Simulation summary

Q: What does r²SCAN+rVV10//rev-vdW-DF2 give for Mo(110) slab with a CH₃ adsorbate layer (surface cell area 1.12 nm²) (remark: at best metastable in rev-vdW-DF2; a forced packing, past saturation)?
A: The mean adsorption energy (per adsorbate, negative for favorable adsorption) at a surface density of 12.5 nm⁻² is -1.50 eV.